- a-SiOCN containing 11 at.% H (Si40O40N18C10H14 cell), reaction Si-C + H2 → Si-H + H-C of one molecule with one Si-C bond, at one 1.99 Å bond picked for a low transition state, with the attacked Si bonded to 2 O, 1 N and 1 C, and the leaving C to 4 Si at angles of 101°, 109° and 119° to the bond, with the molecule beside it, before it reacts: r2SCAN+rVV10 (remark: the glass is a bond-switching model) Si–C distance (attacked atom to leaving atom) 1.99 angstrom, distance of the molecule's attacking hydrogen atom from the attacked silicon atom 4.61 angstrom, distance d(H–H) between the molecule's attacking atom and the atom being transferred 0.75 angstrom, leaving C–transferred H separation 6.41 angstrom
- Si27C18O45H54 supercell representing low-k OSG (SiCOH) with 2 terminal methyls per 3 Si, reaction Si-CH3 + H2O → Si-OH + CH4 of one molecule with one Si-CH3 bond, at one 1.84 Å bond picked for a low product, with the attacked Si bonded to 3 O and 1 C, and the leaving C to 3 H and 1 Si at angles of 107°, 112° and 113° to the bond, with the molecule beside it, before it reacts: r2SCAN+rVV10 (remark: the glass is a bond-switching model) Si–C distance (attacked atom to leaving atom) 1.84 angstrom, distance from the molecule-derived O to the attacked Si site 3.54 angstrom, O–H distance (O from the molecule, H the transferred atom) 0.97 angstrom, leaving C–transferred H separation 3.06 angstrom